According to r2SCAN, HgSiN2 (space group I-42d) has a shear modulus (Hill average) of 86.45 GPa, a Young's modulus (Hill average) of 225.0 GPa, an elastic constant C11 of 289.1 GPa, an elastic constant C12 of 134.0 GPa and an elastic constant C13 of 151.3 GPa.